Calculated properties

## ScAg2Al3 in P6/mmm, #191
r²SCAN results
remark: without LO-TO splitting
highest zone-center phonon frequency: 468 cm-1

## MgNb2O2F8 in C2/m, #12
HSE06+D3(BJ) results
volume: 15.6 Å³/atom

## Cs2CuAuBr6 in I4/mmm, #139
SOGGA11 results
formation energy: -0.91 eV/atom

## Cu5SbTe2 in I4/mmm, #139
HSE06 results
computed band gap: 0.00 eV

## MnRhPtGa in F-43m, #216
rSCAN results
density of states within about 0.2 eV of the Fermi level: 0.300 states/eV per atom
mean Fermi velocity: 6.615 10⁵ m/s
spin polarisation near the Fermi level: 34.59 %
largest spin moment on one atom: 3.963 μB

## BaHfN2 in I-42d
r²SCAN results
hole mass (harmonic mean over directions): 0.806 m_e

## Sc2PbS4 in R-3m, #166
BEEF-vdW results
formation energy: -0.77 eV/atom

## Cu2CdPbS2Se2 in C2
r²SCAN+SOC results
computed band gap: 0.00 eV